Calculated properties

Si, carbon on a lattice site next to antimony on a lattice site (C_{Si}–Sb_{Si}), charge -1 by r2SCAN (remark: such values missed their lab check; one k-point can split like atoms by about 0.3 eV; the frozen core may make Si's shifts 10 to 20% too large) => initial-state Si 2p core-level shift ΔE_B with respect to the perfect crystal for the atom at 2.4 Å from the defect centre 0.03 eV, initial-state Si 2p core-level binding-energy shift relative to the perfect crystal, averaged over 2 atoms 2.5 Å from the defect center 0.00 eV, initial-state Si 2p core-level shift ΔE_B with respect to the perfect crystal for the atom at 3.4 Å from the defect centre -0.13 eV, initial-state Si 2p core-level binding-energy shift relative to the perfect crystal, averaged over 2 atoms 3.5 Å from the defect center -0.19 eV, initial-state Si 2p core-level shift ΔE_B with respect to the perfect crystal for the atom at 3.7 Å from the defect centre -0.17 eV, initial-state Si 2p core-level binding-energy shift relative to the perfect crystal, averaged over 4 atoms 3.8 Å from the defect center -0.18 eV